Computed values

Compound  Case  Method  Remark  Result
gas-phase ion-pair dissociation e⁻ + SiBrI2 → SiBrI⁺ + I⁻ + e⁻  -  PBE0-D3(BJ)//ωB97X-D3(BJ)  not checked against measurements  thermochemical threshold energy at 0 K 7.57 eV
interstitial H in non-crystalline Ga2O3  mean over 14 sites with 1 Ga around the site  DFT-HSE06  a learned potential made the glass; probably too shallow; leaves out levels buried in the valence band  filled Kohn-Sham level of H relative to the conduction band minimum (charge -1) -3.04 eV